CaFe₂Si₄O₁₂ in No. 5 by r2SCAN+U → hole effective mass along [010] 3.9 m0, hole effective mass along a direction 4° from [101̄] 4.6 m0, hole effective mass at 28° from the c* axis 12 m0
Rb2CoNp3O12 in R-3m by r²SCAN → effective mass of holes in the a–b plane 29 m0
Pr(NH₂SO₃)₃·2H₂O in No. 2 by r2SCAN+rVV10 → hole effective mass m_h* at 2° from [010] 11 m0, hole effective mass at 23° from the a axis 48 m0
C4H4N6O7 in P-1 by r2SCAN+rVV10 → hole effective mass m_h* at 6° from [010] 24 m0
CoSnF₄ in No. 5 by r2SCAN+U → hole effective mass along [010] 3.8 m0, hole effective mass at 13° from the c* axis 5.1 m0, hole effective mass at 13° from the a axis 7.0 m0
LiCd₂GaO₄ in No. 82 by r²SCAN → effective mass of holes in the a–b plane 2.4 m0, hole effective mass along the c axis 1.8 m0
RbGeVTe₃ in No. 11 by r2SCAN+rVV10 → hole effective mass along [010] 0.39 m0, hole effective mass along the c axis 1.3 m0, m_h* (⊥ bc plane) 29 m0
LiCuUS4 in Imm2 by r²SCAN → hole effective mass along [010] 0.98 m0, hole effective mass along the a axis 1.8 m0, hole effective mass along the c axis 2.5 m0
AgNb₃O₈ in No. 8 by r²SCAN → hole effective mass along [010] 3.4 m0, hole effective mass along the c axis 5.1 m0
Sr₃BiGaO₆ in No. 14 by r²SCAN → hole effective mass along the a axis 0.81 m0, hole effective mass perpendicular to the ab plane 1.2 m0
chalcopyrite-type CuPN₂ by r²SCAN → effective mass of holes in the a–b plane 3.1 m0, hole effective mass along the c axis 6.0 m0
KSnVCl₆ in No. 149 by r2SCAN+U+rVV10 → effective mass of holes in the a–b plane 1.4 m0, hole effective mass along the c axis 3.7 m0
HfF4 in I41/amd by r²SCAN → effective mass of holes in the a–b plane 9.0 m0, hole effective mass along the c axis 1.3 m0
CaAg2SnSe4 in I222 by r2SCAN+rVV10 → hole effective mass along the c axis 0.21 m0, hole effective mass along the a axis 0.39 m0, hole effective mass along [010] 1.2 m0
BaTaN₂ in No. 64 by r²SCAN → hole effective mass along the c axis 0.41 m0, hole effective mass along [010] 0.53 m0, hole effective mass along the a axis 1.4 m0
RbAgInBr₆ in No. 5 by r2SCAN+rVV10 → hole effective mass along [010] 9.4 m0, m_h at 7° to the (100) plane normal 21 m0
CoFeCl₄ in No. 112 by r2SCAN+U+rVV10 → effective mass of holes in the a–b plane 3.7 m0
KSbSeS in No. 5 by r2SCAN+rVV10 → hole effective mass at 14° from the a axis 0.65 m0, hole effective mass along [010] 0.82 m0, hole effective mass at 14° from the c* axis 2.0 m0
HfH₂Te in No. 160 by r²SCAN → effective mass of holes in the a–b plane 0.22 m0, hole effective mass along the c axis 0.74 m0
Y3In3USe8 in R-3m by r2SCAN+rVV10 → effective mass of holes in the a–b plane 0.54 m0, hole effective mass along the c axis 0.19 m0
KMn₃FeO₈ in No. 8 by r2SCAN+U → hole effective mass along [010] 2.2 m0
HfNb3O6 in R-3 by r²SCAN → effective mass of holes in the a–b plane 2.3 m0, hole effective mass along the c axis 5.1 m0
InVI2F in P4/mmm by r2SCAN+U+rVV10 → effective mass of holes in the a–b plane 0.37 m0, hole effective mass along the c axis 0.42 m0
BaCdNiF₆ in No. 163 by r2SCAN+U → effective mass of holes in the a–b plane 47 m0